DFT results

At the transition-state theory on HSE06-D3(BJ)//r²SCAN+rVV10 level, the reaction O-H* + Hf(MeCp)2Me(OMe) → O-Hf(MeCp)2Me* + MeOH (Hf(MeCp)2Me(OMe) = methoxo(methyl)bis(methylcyclopentadienyl)hafnium) at a full inhibitor layer of acetic acid (bound by AcOH + OH* → C2H3O2* + H2O; 3.4 per nm²), less one molecule per cell, on a-SiO2 (4.1 OH/nm²) (1.45 nm² supercell, gas pressure 10 Pa) (remark: not checked against measurements; one patch of a glass that a learned potential made; the slab has a lower form; with estimated vibrations) shows a log₁₀ of the net reaction rate per surface site (s⁻¹) at 150 °C, side reactions ignored of -2.2, a log₁₀ of the net reaction rate per surface site (s⁻¹) at 250 °C, side reactions ignored of -2.5 and a log₁₀ of the net reaction rate per surface site (s⁻¹) at 350 °C, side reactions ignored of -2.8.
According to transition-state theory on r²SCAN+rVV10, the reaction Hf(OtBu)4 → Hf(OtBu)3* + OtBu* (Hf(OtBu)4 = tetrakis(tert-butoxo)hafnium) at a full inhibitor layer of butylphosphonic acid (bound by BuPO3H2 → PC4H10O3* + ½ H2; 5.4 per nm²), less one molecule per cell, on clean tungsten (110) surface (1.48 nm² supercell, gas pressure 10 Pa) (remark: not checked against measurements; a surface atom is drawn up, over an unknown barrier; from a constrained structure, not a true saddle; the final products' energy is unknown; the inhibitors move aside, over an unknown barrier; the reference layer relaxed to a lower form; with estimated vibrations) has a log₁₀ of the net reaction rate per surface site (s⁻¹) at 150 °C, side reactions ignored of -120.0, a log₁₀ of the net reaction rate per surface site (s⁻¹) at 250 °C, side reactions ignored of -98.5 and a log₁₀ of the net reaction rate per surface site (s⁻¹) at 350 °C, side reactions ignored of -83.8.
At the transition-state theory on HSE06-D3(BJ)//r²SCAN+rVV10 level, the reaction N-H* + CoCp2 → N-Co(C5H5)* + CpH (CoCp2 = bis(cyclopentadienyl)cobalt) on amorphous Si3N4 with 4.3 NH2 and 4.3 NH per nm² (1.16 nm² cell, gas at 10 Pa) (remark: r2SCAN+rVV10 missed its lab check on sticking probabilities; a lower path may exist; a spin crossing wasn't calculated; its edge-sharing tetrahedra may be unusually reactive; its electronic state is in doubt; one patch of a glass that a learned potential made; the slab has a lower form) shows a log₁₀ of the net reaction rate per surface site (s⁻¹) at 150 °C, side reactions ignored of -9.4, a log₁₀ of the net reaction rate per surface site (s⁻¹) at 250 °C, side reactions ignored of -7.9, a log₁₀ of the net reaction rate per surface site (s⁻¹) at 350 °C, side reactions ignored of -6.9 and a log₁₀ of the net reaction rate per surface site (s⁻¹) at 450 °C, side reactions ignored of -6.1.
At the transition-state theory on optB88-vdW//r²SCAN+rVV10 level, the reaction O-H* + Ru(EtCp)2 → O-Ru(EtCp)* + EtCpH (Ru(EtCp)2 = bis(ethylcyclopentadienyl)ruthenium) at a full inhibitor layer of butanethiol (bound by BuSH + OH* → C4H9S* + H2O; 3.3 per nm²) on amorphous HfO2 with 6.7 OH per nm² (1.19 nm² cell, gas at 10 Pa) (remark: not checked against measurements; from a constrained structure, not a true saddle; one patch of a glass that a learned potential made; the separated products may be too high; with estimated vibrations) shows a log₁₀ of the net reaction rate per surface site (s⁻¹) at 150 °C, side reactions ignored of -9.9, a log₁₀ of the net reaction rate per surface site (s⁻¹) at 250 °C, side reactions ignored of -8.4 and a log₁₀ of the net reaction rate per surface site (s⁻¹) at 350 °C, side reactions ignored of -7.3.
According to transition-state theory on HSE06-D3(BJ)//r²SCAN+rVV10, the reaction O-[C2H5]* + MoO2Cl2 → O-MoOCl2(O[C2H5])* at a full inhibitor layer of iodoethane (bound by EtI + H* → C2H5* + HI; 4.5 per nm²), less one molecule per cell, on a-Al2O3 (7.2 OH/nm²) (1.11 nm² supercell, gas pressure 10 Pa) (remark: not checked against measurements; one patch of a glass that a learned potential made; the slab has a lower form; with estimated vibrations) has a log₁₀ of the net reaction rate per surface site (s⁻¹) at 250 °C, side reactions ignored of -17.0, a log₁₀ of the net reaction rate per surface site (s⁻¹) at 400 °C, side reactions ignored of -13.4 and a log₁₀ of the net reaction rate per surface site (s⁻¹) at 550 °C, side reactions ignored of -11.0.
At the transition-state theory on r²SCAN+rVV10 level, the reaction HfI4 → HfI3* + I* on clean ruthenium (0001) surface (1.01 nm² supercell, gas pressure 10 Pa) (remark: this method missed its lab check on sticking probabilities; other bonds change too; the product can fall back, so it assumes a further step that takes 1 s) shows a log₁₀ of the net reaction rate per surface site (s⁻¹) at 150 °C, side reactions ignored of 0.6, a log₁₀ of the net reaction rate per surface site (s⁻¹) at 250 °C, side reactions ignored of 0.4, a log₁₀ of the net reaction rate per surface site (s⁻¹) at 350 °C, side reactions ignored of 0.3 and a log₁₀ of the net reaction rate per surface site (s⁻¹) at 450 °C, side reactions ignored of 0.2.
At the transition-state theory on rev-vdW-DF2//r²SCAN+rVV10 level, the reaction [C4H9S]* + TaCl5 → Cl* + [C4H9S]TaCl4 at a full inhibitor layer of butanethiol (bound by BuSH → C4H9S* + ½ H2; 6.1 per nm²) on clean copper (111) surface (1.48 nm² supercell, gas pressure 10 Pa) (remark: not checked against measurements; from a constrained structure, not a true saddle; the final products' energy is unknown; the top may be a constrained point on the way into the layer; with estimated vibrations) shows a log₁₀ of the net reaction rate per surface site (s⁻¹) at 250 °C, side reactions ignored of -42.0, a log₁₀ of the net reaction rate per surface site (s⁻¹) at 400 °C, side reactions ignored of -32.7 and a log₁₀ of the net reaction rate per surface site (s⁻¹) at 550 °C, side reactions ignored of -26.7.